{"formula": "Fe3CoP2", "sg": "Pmc2_1, #26", "xc": "r²SCAN", "electrons per atom (filled shells, Fe 3d)": 6.9, "band centre from the Fermi level (filled shells, Fe 3d) [eV]": -2.45, "electrons per atom (filled shells, Co 3d)": 7.8, "band centre from the Fermi level (filled shells, Co 3d) [eV]": -2.16, "electrons per atom (filled shells, P 3p)": 3.7, "band centre from the Fermi level (filled shells, P 3p) [eV]": -5.62}
{"formula": "argyrodite-type Ag8SiS6", "sg": "Pna2_1, #33", "xc": "r²SCAN", "electrons per atom (filled shells, Ag 4d)": 9.8, "band centre from the valence band top (filled shells, Ag 4d) [eV]": -3.41, "electrons per atom (filled shells, Si 3p)": 2.2, "electrons per atom (filled shells, S 3p)": 4.9, "band centre from the valence band top (filled shells, S 3p) [eV]": -3.19}
{"formula": "Rh2Pt4Sb", "sg": "C2/m", "xc": "r²SCAN", "electrons per atom (filled shells, Sb 5p)": 3.1, "band centre from the Fermi level (filled shells, Sb 5p) [eV]": -5.47}
{"formula": "CdSb2", "sg": "I4_122, #98", "xc": "r2SCAN+rVV10", "electrons per atom (filled shells, Cd 4d)": 10, "band centre from the valence band top (filled shells, Cd 4d) [eV]": -8.67, "electrons per atom (filled shells, Sb 5s)": 1.8, "band centre from the valence band top (filled shells, Sb 5s) [eV]": -8.83, "electrons per atom (filled shells, Sb 5p)": 3.7, "band centre from the valence band top (filled shells, Sb 5p) [eV]": -2.29}
{"formula": "K2AgMnCl5", "sg": "Cmc2_1, #36", "xc": "r2SCAN+U+rVV10", "electrons per atom (filled shells, K 3p)": 6.0, "band centre from the valence band top (filled shells, K 3p) [eV]": -11.77, "electrons per atom (filled shells, Ag 4d)": 9.9, "band centre from the valence band top (filled shells, Ag 4d) [eV]": -1.63, "electrons per atom (filled shells, Mn 3d)": 5.2, "band centre from the valence band top (filled shells, Mn 3d) [eV]": -2.93}
{"formula": "Rh3PdSn2", "sg": "Cmmm", "xc": "r²SCAN", "electrons per atom (filled shells, Rh 4d)": 8.5, "band centre from the Fermi level (filled shells, Rh 4d) [eV]": -2.39, "electrons per atom (filled shells, Pd 4d)": 9.3, "band centre from the Fermi level (filled shells, Pd 4d) [eV]": -2.90, "electrons per atom (filled shells, Sn 5s)": 1.3, "band centre from the Fermi level (filled shells, Sn 5s) [eV]": -8.49}
{"formula": "Sc3Zr", "sg": "Pmm2", "xc": "r²SCAN", "electrons per atom (filled shells, Sc 3d)": 1.8, "band centre from the Fermi level (filled shells, Sc 3d) [eV]": -0.93, "electrons per atom (filled shells, Zr 4d)": 3.2, "band centre from the Fermi level (filled shells, Zr 4d) [eV]": -0.99}
{"formula": "Ca3Ga4Ge2", "sg": "C2/m, #12", "xc": "r²SCAN", "electrons per atom (filled shells, Ge 4p)": 3.4, "band centre from the Fermi level (filled shells, Ge 4p) [eV]": -2.99}
{"formula": "Nb3GeB", "sg": "Cmcm, #63", "xc": "r²SCAN", "electrons per atom (filled shells, B 2p)": 2.4, "band centre from the Fermi level (filled shells, B 2p) [eV]": -3.07}
{"formula": "Mg2ZnO3", "sg": "P-3m1, #164", "xc": "r²SCAN", "electrons per atom (filled shells, Zn 3d)": 9.9, "band centre from the valence band top (filled shells, Zn 3d) [eV]": -4.31, "electrons per atom (filled shells, O 2p)": 5.5, "band centre from the valence band top (filled shells, O 2p) [eV]": -2.30}
{"formula": "La4ZnGaN", "sg": "Cmcm", "xc": "r²SCAN", "electrons per atom (filled shells, Ga 4s)": 1.2, "band centre from the Fermi level (filled shells, Ga 4s) [eV]": -5.72, "electrons per atom (filled shells, Ga 4p)": 2.3, "band centre from the Fermi level (filled shells, Ga 4p) [eV]": -1.09, "electrons per atom (filled shells, N 2p)": 3.9, "band centre from the Fermi level (filled shells, N 2p) [eV]": -3.00}
{"formula": "C16H20N2O", "sg": "C2, #5", "xc": "r2SCAN+rVV10", "electrons per atom (filled shells, N 2p)": 3.6, "band centre from the valence band top (filled shells, N 2p) [eV]": -5.80}
{"formula": "AcH3F6", "sg": "R3m, #160", "xc": "r²SCAN", "electrons per atom (filled shells, F 2p)": 5.6, "band centre from the valence band top (filled shells, F 2p) [eV]": -1.28}
{"formula": "RbK2PdF6", "sg": "P21/c", "xc": "r²SCAN", "electrons per atom (filled shells, F 2p)": 5.7, "band centre from the valence band top (filled shells, F 2p) [eV]": -3.63}
{"formula": "Ce3Th3O11", "sg": "Pm", "xc": "r2SCAN+U", "electrons per atom (filled shells, Ce 5d)": 1.3, "band centre from the Fermi level (filled shells, Ce 5d) [eV]": -4.55, "electrons per atom (filled shells, Ce 4f)": 1.0, "band centre from the Fermi level (filled shells, Ce 4f) [eV]": -1.28, "electrons per atom (filled shells, Th 6d)": 1.3, "band centre from the Fermi level (filled shells, Th 6d) [eV]": -4.88}
{"formula": "SrTi3Bi4", "sg": "Fmmm", "xc": "r2SCAN+rVV10", "electrons per atom (filled shells, Ti 3d)": 3.0, "band centre from the Fermi level (filled shells, Ti 3d) [eV]": -1.33, "electrons per atom (filled shells, Bi 6s)": 1.8, "band centre from the Fermi level (filled shells, Bi 6s) [eV]": -11.05, "electrons per atom (filled shells, Bi 6p)": 3.8, "band centre from the Fermi level (filled shells, Bi 6p) [eV]": -2.72}